First-principles data

[r2SCAN+rVV10] hydrogen-terminated germanium (111) with one Ge-H bond per top-layer atom, etch step (*Ge)GeH3 + H2O(g) → *GeH + GeH3(OH)(g) (H2O breaking the last Ge-Ge back bond), 1.25 nm² surface cell (remark: this method missed its lab check on barriers): activation barrier (from the adsorbed state) = 1.58 eV, transition-state energy (relative to the separated reactants) = 1.44 eV, reverse barrier (from the adsorbed products) = 1.17 eV, overall barrier (largest rise from any state to a later one, desorption included) = 1.58 eV
[CCSD(T)//ωB97X-D3(BJ)] gas-phase ion-pair formation e⁻ + Ru(NMe2) → Ru⁻ + NMe2⁺ (rearranged) + e⁻ (remark: not checked against measurements; an atom's spin-orbit lowering may be too small): thermochemical threshold energy at 0 K = 7.00 eV
[r2SCAN] amorphous In-Ga-Zn oxide (In:Ga:Zn = 3:1:2), In atom (bonded to 6 O; 3.81 Å from the defect) at an O vacancy holding one H (charge -1; as H on metal; the missing O was bonded to 1 In and 2 Zn; nearest metals Zn at 1.8 Å, Zn at 2.0 Å, In at 2.1 Å, In at 3.3 Å and Ga at 3.4 Å) (remark: not checked against measurements; a learned potential made the glass; it may ionize in a larger cell; metals trap two of the electrons, and in HSE06 such forms are almost never as stable as charge +1; without the cell's charged background, about 0.2 eV higher per unit of positive charge; with the core hole its sign may differ): initial-state In 1s binding-energy shift (relative to its element's mean in the defect-free film) = -0.28 eV, initial-state In 1s binding-energy shift (relative to the same atom without the defect) = 0.01 eV
[ωB97M-V//r2SCAN+rVV10] β-ZrF4(100), ligand transfer F* + Zn(CH3)2 → CH3* + ZnF(CH3), which hands CH3 to a top Zr atom (originally bonded to 6 F), 1.54 nm² cell (remark: r2SCAN+rVV10 missed its lab check on barriers; the saddle covers only part of the step; the saddle may be that of another motion): activation barrier (from the adsorbed state) = 0.10 eV, transition-state energy (relative to the separated reactants) = -0.51 eV, reverse barrier (from the adsorbed products) = 0.17 eV, overall barrier (largest rise from any state to a later one, desorption included) = 1.93 eV
[HSE06 on r2SCAN geometries] amorphous Ga2O3 (a-Ga2O3), Ga atom (bonded to 5 O; to 4 O without the defect; 2.49 Å from the defect) at interstitial H (charge +1; as a hydroxyl; nearest metals Ga at 2.3 Å, Ga at 2.3 Å, Ga at 2.5 Å, Ga at 2.5 Å and Ga at 3.1 Å) (remark: such values missed their lab check; a learned potential made the glass): quadrupole coupling C_Q of ⁷¹Ga = 7.0 MHz
[r2SCAN+rVV10] amorphous Si3N4 with 4.3 NH2 and 4.3 NH per nm², band of the antisymmetric N-H stretch of NH2 bonded to Si (the lower in wavenumber of 2 such; one mode per cell) at the reacting site before the step N-H* + Hf(NMe2)4 → N-Hf(NMe2)3* + HNMe2, 1.2 nm² cell (remark: such values missed their lab check in r2SCAN+rVV10; one small patch, and a learned potential made the glass): harmonic wavenumber = 3566 cm-1, anharmonic wavenumber (Morse estimate) = 3409 cm-1, harmonic wavenumber with D in place of H = 2626 cm-1
[r2SCAN+rVV10] single W adatom on Ge-substituted Ru(0001) (Ge in 1/4 of the top layer) (remark: this method missed its lab check on metal adatoms; the slab's magnetism may be an artefact; the added element's arrangement is assumed): adsorption energy from the free atom (negative if bound) = -6.009 eV
[ωB97M-V/SMD//B3LYP-D4] Si(OH)2F–OSiH3 + H2O (aqueous Si–O cleavage, SiO2 cluster model), neat H₂O, associative path, 4 added explicit H₂O (remark: this method missed its lab check): electronic energy of the reactant complex relative to the separated reactants = -48.3 kJ/mol, electronic energy of the first transition state relative to the separated reactants (Si-O forms) = -27.6 kJ/mol, electronic energy of the first intermediate relative to the separated reactants (adduct) = -37.8 kJ/mol, electronic energy of the second transition state relative to the separated reactants (H transfer) = -21.7 kJ/mol, electronic energy of the second intermediate relative to the separated reactants (adduct) = -23.0 kJ/mol, electronic energy of the third transition state relative to the separated reactants (H transfer) = -13.0 kJ/mol
[r2SCAN+rVV10] short-circuited thin-film capacitor of (001)-oriented P4mm PbTiO3 contacted by the NbO2 planes of two SrNbO3(001) electrodes, 17 cation planes thick, ending in PbO, cubic perovskite SrNbO3 strained to fit the film, started as one domain, polarity named as it started, planes counted from the interface that the polarization points away from (remark: not checked against measurements; the film split into two opposed domains, so its polarization and field are only means; the relaxation didn't fully converge): mean cation Bader charge in cation plane 1 = 1.41 e, mean cation Bader charge in cation plane 2 = 2.24 e, mean cation Bader charge in cation plane 3 = 1.42 e, mean cation Bader charge in cation plane 4 = 2.26 e, mean cation Bader charge in cation plane 5 = 1.42 e, mean cation Bader charge in cation plane 6 = 2.26 e
[DLPNO-CCSD(T)/CBS//B3LYP-D4 plus ωB97M-V/SMD solvation] the aqueous cleavage of the Si-O bond of Si(OH)3-OH by F⁻, 1 further explicit water, etchant at 1 mol/L, associative path (remark: this method missed its lab check; with so few waters the separated reactants lie too high, so the etchant seems too reactive): Gibbs energy of the reactant complex relative to the separated reactants (25 °C) = -14.3 kJ/mol, Gibbs energy of the first transition state relative to the separated reactants (Si-F forms, 25 °C) = 1.6 kJ/mol, Gibbs energy of the intermediate relative to the separated reactants (adduct, 25 °C) = -15.4 kJ/mol, Gibbs energy of the second transition state relative to the separated reactants (Si-O breaks and H transfer, 25 °C) = 41.4 kJ/mol, Gibbs energy of the product complex relative to the separated reactants (25 °C) = -8.2 kJ/mol
[r2SCAN with a full core hole] In-Ga-O in the amorphous phase (In:Ga at. ratio 1:5), O atom (of a hydroxyl; neighbours Ga at 1.90 Å (which has 4 O), In at 2.27 Å (6 O), In at 2.35 Å (6 O); H at 0.972 Å; 0.97 Å from the defect) at interstitial H (charge +1; as a hydroxyl; nearest metals Ga at 2.3 Å, In at 2.6 Å, Ga at 2.7 Å, In at 2.9 Å and In at 2.9 Å) (remark: such values missed their lab check; a learned potential made the glass): shift of the onset of the O K-edge absorption (relative to the same atom without the defect) = 2.11 eV, shift of the centroid of the O K-edge absorption (relative to the same atom without the defect) = 0.97 eV
[PBEsol] amorphous InGaZnO4 with 6.9 OH/nm², band of the O-H stretch of hydrogen-bonded OH bonded to two Zn (one mode per cell) at the reacting site before the step O-H* + O-SiH2(NHtBu)* → (O)2SiH2* + tBuNH2 (earlier: SiH2(NHtBu)2 binds at O-H and loses NHtBu as tBuNH2), cell area 1.2 nm² (remark: one small patch, and a learned potential made the glass): mean length of the stretching bonds = 0.987 Å
[HSE06 on r2SCAN geometries] Ga-Zn-O in the amorphous phase (Ga:Zn at. ratio 5:1), O atom (bonded to 2 Ga and 1 Zn; 2.63 Å from the defect) at an O vacancy holding two H (charge 0; as two H on metals; the missing O was bonded to 3 Ga; nearest metals Ga at 1.7 Å, Ga at 1.9 Å, Ga at 2.1 Å, Zn at 2.9 Å and Ga at 3.0 Å) (remark: such values missed their lab check; a learned potential made the glass): quadrupole coupling C_Q of ¹⁷O = 5.76 MHz
[DD-PBE0] Si self-diffusion along the Σ7 (321)[-111] symmetric tilt grain boundary in diamond-cubic Si, in the 0 charge state (remark: not checked against measurements; not relaxed in its magnetic state): activation energy in the easiest direction minus the bulk's = -1.26 eV
[r2SCAN+rVV10] α-cristobalite SiO2(101) with 4.9 single silanols per nm², band of the O-H stretch of weakly hydrogen-bonded OH bonded to Hf and Si (one mode per cell) at the reacting site after the step O-Hf(OMe)3* + H2S → O-Hf(OMe)2(SH)* + MeOH (earlier: Hf(OMe)4 monomer binds at O-H and loses OMe as MeOH), 1.6 nm² cell (remark: not checked against measurements; the product may have lower forms): infrared intensity (per cell, field normal to the surface) = 27 km/mol
[r2SCAN+rVV10] α-AlF3(01-12) at its sixfold site, reaction Al* + F* + SiCl4(g) → AlCl* + SiFCl3(g) at a top Al atom (originally bonded to 6 F), 1.92 nm² cell (remark: not checked against measurements): reaction energy of the ligand's uptake = -0.19 eV
[r2SCAN+rVV10] one Sr atom on free-standing monolayer 1H-MoS2 with a 21.8° tilt boundary of pentagons and heptagons, with S-S bonds, where it lands (remark: this method missed its lab check): distance from the sheet's mid-plane = 3.24 Å
[optB88-vdW//rev-vdW-DF2] loss of one O atom from adsorbed CH3CO to the Ir(100) surface, leaving CH3C* and O* (remark: not checked against measurements): reaction energy (each species adsorbed separately) = -0.07 eV
[r2SCAN+rVV10 on rev-vdW-DF2 geometries] pristine (0001) surface of hexagonal La2O3, ordered monolayer of the carboxylic acid C7H6O2 (R-COOH → RCOO* + H*, R = phenyl, H* on a surface anion), packing density 2.99 molecules/nm², 2 per supercell (remark: not checked against measurements; includes a rearrangement of the surface): reaction energy per molecule (from the uncoated surface and the gas, negative if favourable) = -2.46 eV
[r2SCAN] monolayer hexagonal BN (h-BN), freestanding, one impact of a neutral 50 eV Ar atom, incident at 30° from the normal, on a line that passes 1.61 Å from B at the top and 0.39 Å from N at the top, slab at 0 K (remark: not checked against measurements; one trajectory, not a mean): lasting energy change (of the relaxed slab and whatever left it, at rest, over the untouched slab and the free projectile) = 12.68 eV
[collision theory for hard spheres 5 Å across] gas-phase ligand scrambling BHCl2 + BH3 → 2 BH2Cl (remark: not checked against measurements; no saddle was found, and the real rate may be far lower): log10 of an upper bound on the rate constant in cm³ molecule⁻¹ s⁻¹ (100 °C, high-pressure limit) = -9.2, log10 of an upper bound on the rate constant in cm³ molecule⁻¹ s⁻¹ (200 °C, high-pressure limit) = -9.2, log10 of an upper bound on the rate constant in cm³ molecule⁻¹ s⁻¹ (300 °C, high-pressure limit) = -9.1, log10 of an upper bound on the rate constant in cm³ molecule⁻¹ s⁻¹ (400 °C, high-pressure limit) = -9.1
[HSE06 on r2SCAN geometries] Ga-Zn-O in the amorphous phase (Ga:Zn at. ratio 1:5), O atom (bonded to 2 Ga and 2 Zn; to 2 Ga and 1 Zn without the defect; 2.41 Å from the defect) at an O vacancy with one H 2.5 Å away (charge -1; as H on metal; the missing O was bonded to 1 Ga and 3 Zn; the metals nearest to the vacant site are Ga at 1.6 Å, Zn at 1.6 Å, Zn at 1.7 Å, Zn at 2.5 Å and Ga at 3.2 Å) (remark: such values missed their lab check; a learned potential made the glass; metals trap two of the electrons, and in HSE06 such forms are almost never as stable as charge +1): quadrupole coupling C_Q of ¹⁷O = -3.57 MHz
[r2SCAN-D4//ωB97X-D3(BJ)] gas-phase ion-pair formation e⁻ + Ge(OH)(iPr-amd) → Ge(iPr-amd)⁺ + OH⁻ + e⁻, iPr-amd: N,N'-diisopropylacetamidinato (remark: not checked against measurements): thermochemical threshold energy at 0 K = 8.09 eV
[r2SCAN] V2N (divanadium nitride) (space group P-31m), Fe diffusion via vacancies, substituting for V, as a complex with a vacant V site (remark: not checked against measurements; activation energies built on it missed their lab check): migration barrier (within the (001) plane) = 2.54 eV, upper bound on the migration barrier (in all three dimensions) = 2.67 eV, top of the highest hop in which the guest moves (above the lowest guest-vacancy pair) = 1.61 eV